NbW2Mo (Pm) (under an applied pressure of 6 GPa) was studied in r2SCAN, where its maximum distance from Mo to its first-shell neighbors equals 2.771 Å and its (V − V_0)/V_0 equals -2.096 %.
AlTaO4 (C2/c) was studied in PBEsol, where its shortest interatomic distance involving Al equals 1.811 Å.
Li4CaN2 (I41/amd) (biaxially strained by +1.2% in the (001) plane) was studied in PBE+D3(BJ), where its total energy per atom referenced to zero strain equals 1.734 meV/atom and its average in-plane normal stress (+ tensile, − compressive) equals 1.776 GPa.
Within PBEsol, MgCuP (Pnma) (under +4.5% shear between [100] and [001]) is found to have a theoretical band-gap energy of 0.00 eV.
Within r2SCAN, TiSi2O6 (C2) (-1% biaxial strain in the (100) plane) is found to have an average volume per atom of 14.0 Å³/atom.
Within LDA, silicon dioxide (SiO2) (C2) (biaxially strained by +1% in the (001) plane) is found to have a theoretical band-gap energy of 6.50 eV. Measurements on unstrained SiO2 (quartz, P3121) find a band gap of 9.0 eV (approximate).
Ga2S2Te (I41md) was studied in PBEsol, where its average volume per atom equals 25.4 Å³/atom.
Within PBEsol, Zn4ZrN2As2 (P4/mmm) (remark: doubtful) is found to have a near-Fermi-level density of states (DOS, window half-width ≈ 0.2 eV) of 0.124 states/eV per atom.